Within HSE06, a neutral W antisite on the Al site (site 1 of 3) in WAl₃ (Pmm2, #25) (32-atom cell) is found to have a DOS within ~0.4 eV of E_F of 0.289 states/eV per atom. Within LDA, a Tl-on-In substitution (next to 10 In and 2 Y) in YIn₇ (Fm3̄m, #225) (1 in 28) is found to have a DOS within ~0.4 eV of E_F of 0.486 states/eV per atom. Within MGGAC, Pt₅TlAs (P4/mmm, #123) is found to have a DOS within ~0.4 eV of E_F of 0.208 states/eV per atom. Within HSE06, a Eu-on-Sr substitution in Sr₂Ir₃Rh (R3̄m, #166) (1 in 8) is found to have a DOS within ~0.4 eV of E_F of 0.514 states/eV per atom, a DOS spin polarization near E_F of 11.07 %, a net spin magnetisation per cell of 6.824 Bohr magnetons and a highest spin moment of any atom of 6.818 Bohr magnetons.